{"compound": "Y3Ni2Zn", "space_group": "P4/mmm", "system": "neutral Y vacancy (next to 8 Ni and 6 Y), 24-atom cell, from the pure elements", "method": "PET-OMat-S (machine-learned potential)", "formation energy E_f [eV]": 2.27}
{"compound": "Cs2AuBi", "space_group": "Cmcm", "system": "neutral bismuth vacancy (V_{Bi}), 32-atom supercell, elemental reference states", "method": "r2SCAN meta-GGA", "remark": "doubtful: it includes the strain energy of another functional's geometry", "formation energy E_f [eV]": 2.41}
{"compound": "Y2Pd6B", "space_group": "P4/mmm", "system": "neutral palladium vacancy (V_{Pd}) (14-fold site), 36-atom supercell, elemental reference states", "method": "optB88-vdW", "remark": "doubtful: it includes the strain energy of another functional's geometry", "formation energy E_f [eV]": 0.29}
{"compound": "Cd3ZnS2Te2", "space_group": "Pm", "system": "neutral cadmium vacancy (V_{Cd}) (site 1 of 3), 32-atom supercell, elemental reference states", "method": "DFT-LDA", "remark": "doubtful: it includes the strain energy of another functional's geometry", "formation energy E_f [eV]": 3.20}
{"compound": "KNa2NiO2", "space_group": "I4/mmm", "system": "neutral nickel vacancy (V_{Ni}), 30-atom supercell, elemental reference states", "method": "DFT-LDA", "remark": "doubtful: it includes the strain energy of another functional's geometry", "formation energy E_f [eV]": 1.23}
{"compound": "Rb2CdCl2Br2", "space_group": "I4/mmm", "system": "neutral Cu interstitial, 35-atom cell, from the pure elements", "method": "MACE-MPA-0 (machine-learned potential)", "formation energy E_f [eV]": 1.16}
{"compound": "ScNiF5", "space_group": "C2/c", "system": "neutral nickel-on-scandium antisite defect (Ni_{Sc}), 28-atom supercell, elemental reference states", "method": "r2SCAN+rVV10", "remark": "not the ground state", "formation energy E_f [eV]": 9.50}
{"compound": "Zr4ZnO2", "space_group": "P21/m", "system": "neutral zirconium vacancy (V_{Zr}) (3-fold site), 28-atom supercell, elemental reference states", "method": "GGA-PBEsol", "formation energy E_f [eV]": 1.37}
{"compound": "Li6AsSb", "space_group": "P-6m2", "system": "neutral oxygen interstitial (O_{i}), 24-atom supercell, elemental reference states", "method": "HSE06 hybrid DFT", "remark": "doubtful: it includes the strain energy of another functional's geometry", "formation energy E_f [eV]": -2.30}
{"compound": "ZrNbCGe", "space_group": "P-3m1", "system": "neutral Nb-on-Ge antisite, 32-atom cell, from the pure elements", "method": "r2SCAN meta-GGA", "formation energy E_f [eV]": 2.72}
{"compound": "Cs2NaTiF6", "space_group": "Fm-3m", "system": "neutral fluorine vacancy (V_{F}), 30-atom supercell, elemental reference states", "method": "r2SCAN meta-GGA", "remark": "doubtful: it includes the strain energy of another functional's geometry", "formation energy E_f [eV]": 6.01}
{"compound": "Ga6NP2As3", "space_group": "C2", "system": "neutral H interstitial, 36-atom cell, from the pure elements", "method": "HSE06 hybrid DFT", "remark": "doubtful: it includes the strain energy of another functional's geometry", "formation energy E_f [eV]": 1.00}